Compound  Space group  System  lab value  Functional  Remark  Result
monoclinic ZnWO4  P2/c, No. 13  -  -  rVV10  -  arithmetic mean of the Voigt and Reuss shear moduli 48.65 GPa; VRH Young's modulus 131.3 GPa; isotropic Poisson ratio (VRH) 0.350; v_L (polycrystal) 5.260 km s⁻¹; transverse sound velocity v_t of the polycrystalline aggregate 2.530 km s⁻¹
6H-SiC  P6_3mc, No. 186  -1.6% (0001) biaxial strain  unstrained SiC (3C, F-43m): smallest direct gap 6.0 eV (298 K)  HSE06  -  calculated smallest direct gap 4.146 eV
tetragonal HfZr2TiO8  I-42m, No. 121  uniaxial strain ε = -1.5% along [100]  -  r2SCAN  -  calculated VBM–CBM gap 3.86 eV
trigonal TiZrS4  P3m1, No. 156  uniaxial strain ε = -0.75% along [11-20]  -  HSE06  -  calculated smallest direct gap 1.175 eV
monoclinic PtReSe2Te2  Pm, No. 6  -  -  rev-vdW-DF2  -  E_form -0.07 eV per atom
trigonal Te2MoO9  P-3m1, No. 164  -  -  PET-OMat-S (machine-learned potential)  without LO-TO splitting  ω_max(Γ) 930 1/cm
monoclinic MgCd3S2Se2  Cm, No. 8  -2% (001) biaxial strain  -  PW91  -  CBM effective mass 0.13 m_e
hexagonal ThZn2  P6/mmm, No. 191  -  -  r2SCAN  without LO-TO splitting  ω_max(Γ) 191 1/cm
cubic HgTe  F-43m, No. 216  -  bulk modulus 43 GPa (zincblende)  PBE  -  bulk elastic modulus 34 GPa
Ta5Ge3  I4/mcm  -0.5% biaxial strain in the (001) plane  -  PBEsol  -  density of states within about 0.4 eV of the Fermi energy 0.377 states/eV per atom
InGaSe2  -  2D sheet, biaxially strained in plane by +2.25%  -  r2SCAN  -  avg. NN distance r_NN 2.584 Å; vertical height h between the lowest and highest atoms 4.987 Å; shortest bond length from Ga to its first coordination sphere 2.537 Å; distance from Ga to its farthest first-shell neighbor 2.625 Å
monoclinic La4CuAlO8  C2/m, No. 12  +1.2% (010) biaxial strain  -  PBEsol  -  volume per atom 13.5 Å3/atom